Simulation summary

Q: What does DFT-HSE06 give for MgScIrNi (F4̄3m)?
A: The N(E) within ~0.2 eV of EF is 0.287 states/eV per atom and the Fermi-surface average of vF is 5.149 10⁵ m/s.

Q: What does PET-MAD-S 1.6 (machine-learned potential) give for Mg₂Zn₂S₃Te (Cm)?
A: The average volume per atom is 23.3 Å³ per atom.

Q: What does PBEsol+D3(BJ) give for a nanosheet of Li₂SeI₆ (R3̄) (1 layer)?
A: The VBM depth below vacuum is 6.18 eV.

Q: What does rev-vdW-DF2 give for the (100) surface of CaMgPt2Al (I-4m2) (10.2 Å film) (remark: doubtful: it includes the strain energy of another functional's geometry)?
A: The surface energy per unit area is 1.23 J/m^2.

Q: What does DFT-PBEsol give for CoNi₃(112̄0) surface (R3̄m) (4.9 Å film)?
A: The surface energy per unit area is 2.80 J/m^2.

Q: What does DFT (LDA) give for a nanosheet of ordered WSe₀.₅Te₁.₅ (Pm) (4 layers) (remark: doubtful)?
A: The vacuum work function is 4.60 eV.

Q: What does WC give for CaFeNiAs₂(100) surface (I4̄m2) (7.9 Å film) (remark: not the ground state)?
A: The N(E) within ~0.2 eV of EF is 0.756 states/eV per atom, the near-EF spin polarization is -11.82 % and the maximum local spin moment is 2.399 Bohr magnetons.

Q: What does PBEsol+D3(BJ) give for the (110) surface of cubic Ca2Sn (Fm-3m) (10.6 Å film) (remark: doubtful: it includes the strain energy of another functional's geometry)?
A: The surface energy per unit area is 0.92 J/m^2.

Q: What does SevenNet-0 (machine-learned potential) give for Mg₈Bi(100) surface (I4/mmm) (19.4 Å film)?
A: The surface energy per unit area is 0.52 J/m^2.

Task: estimate the DFT-HSE06 result for LaCu₃Ge₂(101̄0) surface (P6₃/mmc) (7.1 Å film) (remark: doubtful: it includes the strain energy of another functional's geometry).
Answer: surface energy per unit area 1.37 J/m^2

Task: estimate the DFT-PBEsol result for the neutral V_Hf defect in Hf₂ZrTiSi₈ (C222) (24-atom cell, from the pure elements).
Answer: defect formation energy 4.21 eV

Q: What does DFT-PBEsol give for the (100) surface of Ga2AsSb (Pmn21) (4.2 Å film)?
A: The E_vac − E_CBM is 3.85 eV.